Computed values

With r2SCAN-D4/SMD//B3LYP-D4, we obtain for the aqueous cleavage of the Si-Ge bond of Si(OH)3-Ge(SiH3)3 (a cluster model of SiGe) by water (3 further explicit waters, in pure water, associative path) (remark: this method missed its lab check; ωB97M-V's barriers for Ge and SiGe are far above those from measured etch rates) a Gibbs free energy barrier at 25 °C (largest rise from the reactants or any preceding minimum) of 55.1 kJ/mol and a decadic logarithm of the Eyring–Polanyi rate per bond in s⁻¹ at 25 °C in neat water of 3.1. With r2SCAN-D4/SMD//B3LYP-D4, we obtain for the aqueous cleavage of the Si-O bond of Si(CH3)(OH)2-OSiH3 (a cluster model of a low-k organosilicate) by H3PO4 with H3O⁺ (3 further explicit waters, etchant at 1 mol/L, its parts already together, an alternative to the lowest path found, direct path with no adduct) (remark: this method missed its lab check) a Gibbs free energy barrier at 25 °C (largest rise from the reactants or any preceding minimum) of 74.3 kJ/mol. With LC-ωPBE-D3(BJ)/SMD//B3LYP-D4, we obtain for aqueous H3PO4–H3O⁺ etching of the Si-O bond of Si(OH)2-O in the ring cluster Si(OH)2O(SiH2O)2 (model of strained SiO2) (with 3 extra waters treated explicitly, 1 mol L⁻¹ preassembled etchant, via an associative path other than the lowest path identified) (remark: this method missed its lab check) a Gibbs free energy barrier at 25 °C (largest rise from the reactants or any preceding minimum) of 74.5 kJ/mol. Calculations on the hydrolytic cleavage of Si-O in Si(OH)2F-OH facilitated by H3PO4, in water (3 additional explicit water molecules, 1 M etchant, associative mechanism) with r2SCAN-D4/SMD//B3LYP-D4 (remark: this method missed its lab check) yield a Gibbs free energy barrier at 25 °C (largest rise from the reactants or any preceding minimum) of 45.0 kJ/mol and a log10 of the pseudo-first-order Eyring rate constant per bond in s⁻¹ at 25 °C and 1 mol/L etchant of 4.9. Calculations on acid hydrolysis of the Si–N bond in the silicon nitride cluster model Si(NH2)2(OH)-NHSiH3 by H3O⁺ in aqueous solution (1 extra explicit H2O, 1 M etchant, associative mechanism) with LC-ωPBE-D3(BJ)/SMD//B3LYP-D4 (remark: this method missed its lab check; probably overstates the barrier, as another protonated group would leave first; with so few waters the barrier may be far off; ωB97M-V's Si-N barriers are far below those from measured etch rates) yield a Gibbs free energy barrier at 25 °C (largest rise from the reactants or any preceding minimum) of 92.4 kJ/mol and a log10 of the pseudo-first-order Eyring rate constant per bond in s⁻¹ at 25 °C and 1 mol/L etchant of -3.4. Calculations on the aqueous cleavage of the Si-O bond of the silicon oxynitride cluster model Si(NH2)(OH)2-OSiH3 by OH⁻ with N(CH3)4⁺ (3 extra explicit H2O, [preassociated etchant] = 1 M, associative mechanism) with ωB97M-V/C-PCM//B3LYP-D4 (remark: this method missed its lab check) yield a Gibbs free energy barrier at 25 °C (largest rise from the reactants or any preceding minimum) of 47.7 kJ/mol and a common logarithm of the transition-state theory (TST) rate per bond per second with 1 molar pre-associated etchant at 25 °C of 4.4. Calculations on the aqueous cleavage of the Si-N bond of Si(NH2)3-NH2 (a cluster model of silicon nitride) by water (4 further explicit waters, in pure water, associative path) with DLPNO-CCSD(T)/CBS//B3LYP-D4 plus ωB97M-V/SMD solvation (remark: this method missed its lab check; ωB97M-V's Si-N barriers are far below those from measured etch rates) yield a Gibbs free energy barrier at 25 °C (largest rise from the reactants or any preceding minimum) of 84.6 kJ/mol and a decadic logarithm of the Eyring–Polanyi rate per bond in s⁻¹ at 25 °C in neat water of -2.0. Calculations on the aqueous cleavage of the Si-O bond of Si(OSiH3)2(OH)-OH (a cluster model of SiO2) by HF with HCl (3 further explicit waters, etchant at 1 mol/L, its parts already together, an alternative to the lowest path found, associative path) with LC-ωPBE-D3(BJ)/SMD//B3LYP-D4 (remark: this method missed its lab check) yield a Gibbs free energy barrier at 25 °C (largest rise from the reactants or any preceding minimum) of 68.2 kJ/mol. With ωB97M-V/C-PCM//B3LYP-D4, we obtain for the aqueous cleavage of the Zn-O bond of Zn(OH)(H2O)2-OGa(OH)2(H2O) (a cluster model of an oxide of In, Ga, Zn or Sn, such as IGZO or ITO) by H2O2 (keeping its O-O bond) (3 additional explicit H₂O, etchant at 1 mol L⁻¹, path starting with binding of the new group at the metal center) (remark: this method missed its lab check; the metal has fewer neighbors than in many solids, so may react far more easily than its film; the metal may hold too few waters; ωB97M-V's barriers on metals are below measured ones; forms with a further bridge, which can be much lower, were left out) a Gibbs free energy barrier at 25 °C (largest rise from the reactants or any preceding minimum) of 35.4 kJ/mol and a log10 of the pseudo-first-order Eyring rate constant per bond in s⁻¹ at 25 °C and 1 mol/L etchant of 6.6. Calculations on the oxidation of Si(OH)-H at its Si-H bond, on an edge of an H-capped ten-atom cage cluster of silicon mimicking the (100) face, by H2O2 with HCl in aqueous solution (+3 explicit H2O, [etchant] = 1 mol/L, preassociated, alternative to the lowest path, single-step oxidation) with r2SCAN-D4/SMD//B3LYP-D4 (remark: this method missed its lab check) yield a Gibbs free energy barrier at 25 °C (largest rise from the reactants or any preceding minimum) of 62.2 kJ/mol. Calculations on the aqueous oxidation of the Si-Ge bond of SiH(GeH3)2-GeH3 (a cluster model of SiGe) by H2O2 with NH3 (3 further explicit waters, etchant at 1 mol/L, its parts already together, multistep oxidation) with PBE0-D3(BJ)/SMD//B3LYP-D4 (remark: this method missed its lab check; ωB97M-V's barriers for Ge and SiGe are far above those from measured etch rates) yield a Gibbs free energy barrier at 25 °C (largest rise from the reactants or any preceding minimum) of 74.2 kJ/mol and a common logarithm of the transition-state theory (TST) rate per bond per second with 1 molar pre-associated etchant at 25 °C of -0.2. With PBE0-D3(BJ)/SMD//B3LYP-D4, we obtain for Ge–Ge bond breaking in Ge(GeH3)3–GeH3 by neutral HF accompanied by H3O⁺ in aqueous medium, a molecular model of germanium (3 additional explicit waters, 1 M preassociated etchant, dissociative mechanism) (remark: this method missed its lab check; ωB97M-V's barriers for Ge and SiGe are far above those from measured etch rates) a Gibbs free energy barrier at 25 °C (largest rise from the reactants or any preceding minimum) of 169.4 kJ/mol and a common logarithm of the transition-state theory (TST) rate per bond per second with 1 molar pre-associated etchant at 25 °C of -16.9. With LC-ωPBE-D3(BJ)/SMD//B3LYP-D4, we obtain for Zn-O bond cleavage of the Zn(OH)(H2O)2-OSn(OH)3 cluster for an oxide of In, Ga, Zn or Sn such as IGZO or ITO, by oxalic acid in aqueous solution (3 additional explicit H₂O, etchant at 1 mol L⁻¹, path starting with binding of the new group at the metal center) (remark: this method missed its lab check; the metal has fewer neighbors than in many solids, so may react far more easily than its film; the metal may hold too few waters; ωB97M-V's barriers on metals are below measured ones; forms with a further bridge, which can be much lower, were left out) a Gibbs free energy barrier at 25 °C (largest rise from the reactants or any preceding minimum) of 13.2 kJ/mol and a log10 of the pseudo-first-order Eyring rate constant per bond in s⁻¹ at 25 °C and 1 mol/L etchant of 10.5. With LC-ωPBE-D3(BJ)/SMD//B3LYP-D4, we obtain for aqueous-phase HF2⁻ attack cleaving the Ge–N linkage of the GeF3-NHGe(OH)3 cluster representing an oxidized germanium nitride surface (3 additional explicit water molecules, 1 M etchant, associative mechanism) (remark: this method missed its lab check) a Gibbs free energy barrier at 25 °C (largest rise from the reactants or any preceding minimum) of 51.0 kJ/mol and a log10 of the pseudo-first-order Eyring rate constant per bond in s⁻¹ at 25 °C and 1 mol/L etchant of 3.9. Calculations on neutral Ge–Si bond hydrolysis in GeH2(SiH3)–SiH3 (SiGe cluster model) in water (in neat water with 2 additional explicit waters, direct route without adduct formation) with ωB97M-V/SMD//B3LYP-D4 (remark: this method missed its lab check; ωB97M-V's barriers for Ge and SiGe are far above those from measured etch rates) yield a Gibbs free energy barrier at 25 °C (largest rise from the reactants or any preceding minimum) of 209.7 kJ/mol and a decadic logarithm of the Eyring–Polanyi rate per bond in s⁻¹ at 25 °C in neat water of -23.9. Calculations on the aqueous oxidation of the Si-Si bond of SiH(SiH3)2-SiH3 (a cluster model of silicon) by H2O2 (4 further explicit waters, etchant at 1 mol/L, multistep oxidation) with LC-ωPBE-D3(BJ)/SMD//B3LYP-D4 (remark: this method missed its lab check) yield a Gibbs free energy barrier at 25 °C (largest rise from the reactants or any preceding minimum) of 157.3 kJ/mol and a log10 of the pseudo-first-order Eyring rate constant per bond in s⁻¹ at 25 °C and 1 mol/L etchant of -14.8. Calculations on the Sc-N bond cleavage of Sc(OH)F(H2O)-NHSc(OH)2(H2O) by aqueous H2O2 on a path conserving the O-O bond of H2O2, with Sc(OH)F(H2O)-NHSc(OH)2(H2O) a cluster model of ScN (3 additional explicit H₂O, etchant at 1 mol L⁻¹, path starting with binding of the new group at the metal center) with LC-ωPBE-D3(BJ)/SMD//B3LYP-D4 (remark: this method missed its lab check; the metal has fewer neighbors than in many solids, so may react far more easily than its film; the metal may hold too few waters; ωB97M-V's barriers on metals are below measured ones; forms with a further bridge, which can be much lower, were left out) yield a ΔG‡ at 25 °C (maximum rise in G from the reactants or any prior on- or off-path minimum) of 52.6 kJ/mol and a log10 of the pseudo-first-order Eyring rate constant per bond in s⁻¹ at 25 °C and 1 mol/L etchant of 3.6. Calculations on the aqueous cleavage of the Si-N bond of SiH(OH)2-NHSiH3 (a cluster model of silicon nitride) by H3PO4 with H3O⁺ (3 further explicit waters, etchant at 1 mol/L, its parts already together, associative path) with r2SCAN-D4/SMD//B3LYP-D4 (remark: this method missed its lab check; ωB97M-V's Si-N barriers are far below those from measured etch rates) yield a Gibbs free energy barrier at 25 °C (largest rise from the reactants or any preceding minimum) of 17.8 kJ/mol and a common logarithm of the transition-state theory (TST) rate per bond per second with 1 molar pre-associated etchant at 25 °C of 9.7. With ωB97M-V/C-PCM//B3LYP-D4, we obtain for the attack of NH2OH through O that cleaves the Si-N bond of SiF3-N(SiH3)2 (cluster model of Si3N4) in water (3 additional explicit water molecules, 1 M etchant, associative mechanism) (remark: this method missed its lab check; ωB97M-V's Si-N barriers are far below those from measured etch rates) a ΔG‡ at 25 °C (maximum rise in G from the reactants or any prior on- or off-path minimum) of 57.8 kJ/mol. With LC-ωPBE-D3(BJ)/SMD//B3LYP-D4, we obtain for aqueous Ge-O scission with H3PO4 as the etching species (Ge(OH)3-OGe(OH)3 cluster for GeO2) (6 additional explicit water molecules, 1 M etchant, associative mechanism) (remark: this method missed its lab check; B3LYP-D4 and ωB97M-V disagree, so the saddle may be misplaced) a Gibbs free energy barrier at 25 °C (largest rise from the reactants or any preceding minimum) of 41.3 kJ/mol and a log10 of the pseudo-first-order Eyring rate constant per bond in s⁻¹ at 25 °C and 1 mol/L etchant of 5.6. With LC-ωPBE-D3(BJ)/SMD//B3LYP-D4, we obtain for the Si–N bond-breaking step in the wet etching of SiCN (modeled by the Si(CH3)(NH2)2-NHSiH3 cluster) by aqueous HO2⁻ with retention of the etchant's O–O bond (explicit solvation by 3 further H2O, 1 mol dm⁻³ etchant, associative mechanism as an alternative to the lowest route found) (remark: this method missed its lab check; ωB97M-V's Si-N barriers are far below those from measured etch rates) a Gibbs free energy barrier at 25 °C (largest rise from the reactants or any preceding minimum) of 67.2 kJ/mol. With PBE0-D3(BJ)/SMD//B3LYP-D4, we obtain for oxidation of the Si-H bond of Si(OSiH3)2(SiH3)-H by H2O2 in aqueous HCl-containing solution, Si(OSiH3)2(SiH3)-H modelling native SiOx on Si (3 additional explicit water molecules, 1 M preassociated etchant, single-step oxidation) (remark: this method missed its lab check; another saddle is lower in this method) a Gibbs free energy barrier at 25 °C (largest rise from the reactants or any preceding minimum) of 116.0 kJ/mol and a common logarithm of the transition-state theory (TST) rate per bond per second with 1 molar pre-associated etchant at 25 °C of -7.5. With ωB97M-V/SMD//B3LYP-D4, we obtain for the aqueous cleavage of the Si-N bond of Si(NH2)2(OH)-NH2 (a cluster model of silicon nitride) by water (3 further explicit waters, in pure water, a second alternative to the lowest path found, associative path) (remark: this method missed its lab check; ωB97M-V's Si-N barriers are far below those from measured etch rates) a Gibbs free energy barrier at 25 °C (largest rise from the reactants or any preceding minimum) of 62.9 kJ/mol. Calculations on Si-N cleavage by F⁻(aq) + NH4⁺(aq) in Si(NHSiH3)2(NH2)-NHSiH3 (SiN cluster model) (with 3 extra waters treated explicitly, 1 mol L⁻¹ preassembled etchant, via an associative path other than the lowest path identified) with r2SCAN-D4/SMD//B3LYP-D4 (remark: this method missed its lab check; ωB97M-V's Si-N barriers are far below those from measured etch rates) yield a Gibbs free energy barrier at 25 °C (largest rise from the reactants or any preceding minimum) of 47.1 kJ/mol.